[PBEsol on r2SCAN geometries] TiN (Fm-3m), Ir on Ti's site, rich limits set by the pure elements or spontaneous vacancies, ignoring other compounds (remark: not checked against measurements): solution energy (Ti-rich, Ir from bulk Ir) = 5.56 eV, solution energy (N-rich, Ir from bulk Ir) = 3.02 eV
[DD-PBE0 on r2SCAN geometries] additional lanthanum atom in an amorphous Si-rich SiN:H matrix with 13 atomic percent hydrogen, charge +3, Fermi level at mid-gap, mean over cells' lowest sites (remark: not checked against measurements; the glass is a bond-switching model): solution energy (against a free La atom) = -3.27 eV
[PBEsol on r2SCAN geometries] Mo2C (Pbcn), Zn on C's site, rich limits set by the pure elements or spontaneous vacancies, ignoring other compounds (remark: not checked against measurements): solution energy (Mo-rich, Zn from bulk Zn) = 4.37 eV, solution energy (C-rich, Zn from bulk Zn) = 4.98 eV
[HSE06 on r2SCAN geometries] extra Rh atom in OSG (SiCOH) in which one quarter of the bridges are CH2, charge +3, Fermi level at mid-gap, mean over cells' lowest sites (remark: not checked against measurements; the glass is a bond-switching model): solution energy (against a free Rh atom) = 5.54 eV
[RPBE on r2SCAN geometries] zirconium carbide (ZrC) (Fm-3m), Rh replacing Zr (Rh_Zr) (remark: not checked against measurements): solution energy (against bulk Rh and bulk Zr) = 4.32 eV
[r2SCAN] niobium trialuminide (NbAl3) (I4/mmm), Cu replacing Al (Cu_Al), the lowest of the inequivalent sites, rich limits set by the pure elements or spontaneous vacancies, ignoring other compounds (remark: not checked against measurements): solution energy (Nb-rich, Cu from bulk Cu) = 0.07 eV, solution energy (Al-rich, Cu from bulk Cu) = 0.72 eV
[PBEsol on r2SCAN geometries] ruthenium monosilicide (RuSi) (Pm-3m), Al in an interstitial position (Al_i) (remark: not checked against measurements; it pushes an atom of Si off its site): solution energy (against bulk Al) = 5.85 eV
[PBEsol on r2SCAN geometries] nickel interstitial in amorphous ZrO2, charge +1, Fermi level at mid-gap, mean over cells' lowest sites (remark: not checked against measurements; a learned potential made the glass): solution energy (against bulk Ni) = 0.83 eV, solution energy (against a free Ni atom) = -4.63 eV